Calculated properties

SnHfSi2S8 [Pmmm]
functional: PBE
mass per unit volume: 4.032 g cm⁻³
average nearest-neighbor distance ⟨dNN⟩: 2.377 Å
unit cell dimension a: 3.520 Å
unit cell dimension b: 8.284 Å
unit-cell edge length c: 8.614 Å
mean first-shell distance ⟨R⟩ for the S site: 2.507 Å

NaTaS3 [Cc], at 2 gigapascals
functional: r2SCAN
mass per unit volume: 4.782 g cm⁻³
average nearest-neighbor distance ⟨dNN⟩: 2.423 Å
shortest distance between tantalum and a neighbouring atom: 2.219 Å

Li3Ag [I4/mmm]
functional: PBEsol
mass per unit volume: 3.317 g cm⁻³
average nearest-neighbor distance ⟨dNN⟩: 2.809 Å
unit cell dimension a: 4.088 Å
unit-cell edge length c: 7.708 Å
mean bond length between the Ag site and its 12 nearest neighbours: 2.837 Å

VCo2Sn [Fm-3m]
functional: PBEsol
mass per unit volume: 9.133 g cm⁻³
average nearest-neighbor distance ⟨dNN⟩: 2.570 Å
unit cell dimension a: 5.936 Å
mean bond length between the Co site and its 8 nearest neighbours: 2.570 Å
experiment: a = 5.96 Å (L2_1 Heusler)

Li2HfO3 [C2/m]
functional: PBEsol
mass per unit volume: 6.664 g cm⁻³
average nearest-neighbor distance ⟨dNN⟩: 2.094 Å
unit cell dimension a: 5.348 Å
unit cell dimension b: 9.194 Å
unit-cell edge length c: 5.203 Å
β (conventional cell): 110.5 deg
experiment: Li2HfO3 (Cc): density 6.54 g/cm³ (directly measured, not X-ray density)

Ti4CN3 [Pm-3m], +1% uniaxial strain along [110]
functional: PBEsol
mass per unit volume: 5.377 g cm⁻³
average nearest-neighbor distance ⟨dNN⟩: 2.108 Å
shortest C–X distance (X in the first shell): 2.108 Å
distance from C to its farthest first-shell neighbor: 2.120 Å
mean strain normal to the load axis: -0.220 %

Zn4CBr4 [I4/mmm]
functional: PBE
mass per unit volume: 5.827 g cm⁻³
average nearest-neighbor distance ⟨dNN⟩: 2.508 Å
unit cell dimension a: 4.712 Å
unit-cell edge length c: 15.23 Å
mean first-shell distance ⟨R⟩ for the Zn site: 2.283 Å

KNbO3 [Pm-3m], +2% biaxial strain in the (001) plane
functional: PBEsol
mass per unit volume: 4.567 g cm⁻³
average nearest-neighbor distance ⟨dNN⟩: 2.172 Å
shortest Nb–X distance (X in the first shell): 1.979 Å
distance from Nb to its farthest first-shell neighbor: 2.033 Å
ε⊥ (normal to the (001) plane): -0.702 %
experiment: unstrained KNbO3 (cubic perovskite, Pm-3m): density 4.634 g/cm³ (calculated from crystal structure)